First-principles data

K2NaBiO4 (P2/c, No. 13) by DFT-r2SCAN => O2 release energy 1.71 eV per molecule, relative mass loss Δm/m0 for the first O2 release step 2.9 %
RbCrO3F (Cc) by DFT-r2SCAN => O2 release energy 0.20 eV per molecule, relative mass loss Δm/m0 for the first O2 release step 2.3 %
Rb2CaPbO4 (C2/m, No. 12) by DFT-r2SCAN (remark: the crystal is unstable) => O2 release energy 2.11 eV per molecule
La2MgRhO6 (P21/c, No. 14) by DFT-r2SCAN => O2 release energy 3.38 eV per molecule, relative mass loss Δm/m0 for the first O2 release step 1.6 %
Rb3IO5 (Cmcm, No. 63) by DFT-r2SCAN => O2 release energy 1.64 eV per molecule, relative mass loss Δm/m0 for the first O2 release step 6.9 %
Cu3(PO4)2 (P-1, No. 2) by DFT-r2SCAN => O2 release energy 3.51 eV per molecule, relative mass loss Δm/m0 for the first O2 release step 4.2 %
K3MnO4 (I-42m, No. 121) by r²SCAN+U (remark: the crystal is unstable) => O2 release energy 4.04 eV per molecule
SrZrO3 (Imma, No. 74) by DFT-r2SCAN => O2 release energy 11.93 eV per molecule, relative mass loss Δm/m0 for the first O2 release step 18.8 %